Formula & Space group & Case & Theory & Remark & Result \\
\hline
CdSe (cadmium selenide) & F-43m & shear plane (111), shear direction [11-2], remaining stresses zero & r2SCAN & - & true (Cauchy) shear stress when sheared by 42% 1.96 GPa; true (Cauchy) shear stress when sheared by 45.5% 2.01 GPa; true (Cauchy) shear stress when sheared by 47.2% 1.99 GPa; true (Cauchy) shear stress when sheared by 49% 1.92 GPa \\
InP & F-43m & ordered alloy with Ge on 1 of 8 In sites, neutral In7GeP8 cell of symmetry F-43m, in shear on (111) along [11-2], other stresses relaxed & RPBE & - & true (Cauchy) shear stress when sheared by 21% 2.94 GPa; true (Cauchy) shear stress when sheared by 24.5% 3.20 GPa; true (Cauchy) shear stress when sheared by 28% 3.42 GPa; true (Cauchy) shear stress when sheared by 31.5% 3.59 GPa; true (Cauchy) shear stress when sheared by 35% 3.67 GPa; true (Cauchy) shear stress when sheared by 38.5% 3.64 GPa \\
TaAl3 & I4/mmm & D022 structure, in shear on (110) along [1-11], other stresses relaxed & RPBE & past the first instability in r2SCAN & true (Cauchy) shear stress when sheared by 21% 12.6 GPa; true (Cauchy) shear stress when sheared by 24.5% 12.1 GPa \\
CuBe & Pm-3m & shear plane (110), shear direction [001], remaining stresses zero & RPBE & past the first instability in r2SCAN & true (Cauchy) shear stress when sheared by 14% 13.0 GPa; true (Cauchy) shear stress when sheared by 17.5% 14.7 GPa; true (Cauchy) shear stress when sheared by 21% 15.5 GPa; true (Cauchy) shear stress when sheared by 24.5% 15.5 GPa; true (Cauchy) shear stress when sheared by 28% 15.0 GPa \\
AlSb & F-43m & in shear on (111) along [1-10], other stresses relaxed & PBEsol & - & true (Cauchy) shear stress when sheared by 1.4% 0.33 GPa; true (Cauchy) shear stress when sheared by 3.5% 0.82 GPa; true (Cauchy) shear stress when sheared by 7% 1.61 GPa; true (Cauchy) shear stress when sheared by 10.5% 2.33 GPa; true (Cauchy) shear stress when sheared by 14% 2.95 GPa; true (Cauchy) shear stress when sheared by 17.5% 3.43 GPa \\
WC & P-6m2 & WC-type structure, in shear on (10-10) along [0001], other stresses relaxed & RPBE & - & true (Cauchy) shear stress when sheared by 1.4% 4.08 GPa; true (Cauchy) shear stress when sheared by 3.5% 10.1 GPa; true (Cauchy) shear stress when sheared by 7% 19.5 GPa; true (Cauchy) shear stress when sheared by 10.5% 27.1 GPa; true (Cauchy) shear stress when sheared by 12.2% 29.7 GPa; true (Cauchy) shear stress when sheared by 14% 31.0 GPa \\
FeAl (iron monoaluminide) & Pm-3m & shear plane (110), shear direction [001], remaining stresses zero & PBEsol & past the first instability in r2SCAN & true (Cauchy) shear stress when sheared by 17.5% 21.1 GPa; true (Cauchy) shear stress when sheared by 21% 22.5 GPa; true (Cauchy) shear stress when sheared by 24.5% 23.0 GPa; true (Cauchy) shear stress when sheared by 28% 22.8 GPa; true (Cauchy) shear stress when sheared by 31.5% 22.1 GPa \\
VAl3 & I4/mmm & D022 structure, in shear on (001) along [010], other stresses relaxed & PBEsol & past the first instability in r2SCAN & true (Cauchy) shear stress when sheared by 24.5% 17.4 GPa; true (Cauchy) shear stress when sheared by 26.3% 17.5 GPa; true (Cauchy) shear stress when sheared by 28% 17.4 GPa; true (Cauchy) shear stress when sheared by 28.9% 17.0 GPa \\
BaF2 (barium fluoride) & Fm-3m & fluorite structure, (111)[11-2] shear, other stress components relaxed & r2SCAN & past the peak, where the crystal may have given way; past the first instability in r2SCAN & true (Cauchy) shear stress when sheared by 35.9% 6.48 GPa \\
SiC (silicon carbide) & P63mc & WZ, (0001)[2-1-10] shear loading, other σij = 0 & r2SCAN & - & true (Cauchy) shear stress when sheared by 21% 29.6 GPa; true (Cauchy) shear stress when sheared by 24.5% 32.6 GPa; true (Cauchy) shear stress when sheared by 28% 34.7 GPa; true (Cauchy) shear stress when sheared by 31.5% 35.7 GPa; true (Cauchy) shear stress when sheared by 35% 35.5 GPa; true (Cauchy) shear stress when sheared by 38.5% 33.2 GPa \\
HfSi2 (hafnium disilicide) & Cmcm & C49 (axes c < a < b), (100)-plane shear along [001], relaxed shear with all other stresses zero & PBEsol & past the first instability in r2SCAN & true (Cauchy) shear stress when sheared by 14% 15.5 GPa; true (Cauchy) shear stress when sheared by 17.5% 17.4 GPa; true (Cauchy) shear stress when sheared by 21% 18.5 GPa; true (Cauchy) shear stress when sheared by 24.5% 18.6 GPa; true (Cauchy) shear stress when sheared by 28% 17.9 GPa \\
Mo2C (dimolybdenum carbide) & Pbcn & ζ-Fe2N-type (a < c < b), shear on the (100) plane in the [001] direction, all other stress components relaxed & RPBE & - & true (Cauchy) shear stress when sheared by 17.5% 20.2 GPa; true (Cauchy) shear stress when sheared by 21% 19.6 GPa \\
RuSi (ruthenium monosilicide) & Pm-3m & shear plane (110), shear direction [001], remaining stresses zero & r2SCAN & past the first instability in r2SCAN & true (Cauchy) shear stress when sheared by 35% 16.7 GPa \\
InAs (indium arsenide) & F-43m & shear plane (001), shear direction [110], remaining stresses zero & RPBE & - & true (Cauchy) shear stress when sheared by 21% 5.47 GPa; true (Cauchy) shear stress when sheared by 24.5% 5.95 GPa; true (Cauchy) shear stress when sheared by 28% 6.25 GPa; true (Cauchy) shear stress when sheared by 30% 6.29 GPa; true (Cauchy) shear stress when sheared by 31.5% 6.26 GPa; true (Cauchy) shear stress when sheared by 33.2% 6.17 GPa \\
Pt (platinum) & Fm-3m & shear plane (110), shear direction [1-10], remaining stresses zero & PBEsol & sensitive to the electronic smearing; past the first instability in r2SCAN & true (Cauchy) shear stress when sheared by 24.5% 4.47 GPa \\
Sn & I41/amd & white-tin-type structure, in shear on (110) along [001], other stresses relaxed & RPBE & so low a stress is rough, and there may be a later peak & true (Cauchy) shear stress when sheared by 1.4% 0.26 GPa; true (Cauchy) shear stress when sheared by 3.5% 0.62 GPa; true (Cauchy) shear stress when sheared by 7% 1.11 GPa \\